{"formula": "Ga₄Ti₂Hf", "sg": "I4/mmm", "xc": "DFT-r2SCAN", "mean interband ε2 from 800 to 2500 nm": 22}
{"formula": "CuS₃Br", "sg": "Pmna", "xc": "DFT-r2SCAN", "formation energy [eV/atom]": -0.17}